Simulation summary

With r2SCAN meta-GGA, we obtain for substitutional palladium on the yttrium site in YAG (YAG) (remark: this charge state isn't settled) a Bader charge of the Pd atom (defect charge +1) of 1.41 e and a Bader charge of the Pd atom (defect charge -1) of 1.03 e. With r²SCAN+rVV10, we obtain for palladium in an interstitial position in wurtzite cadmium selenide a Bader charge of the Pd atom (defect charge +2) of 0.37 e, a Bader charge of the Pd atom (defect charge +1) of 0.00 e and a Bader charge of the Pd atom (defect charge 0) of -0.19 e. With r2SCAN meta-GGA, we obtain for Pd on Ta's site in ferroelectric LiTaO3 (R3c) a Bader charge of the Pd atom (defect charge -5) of 0.55 e.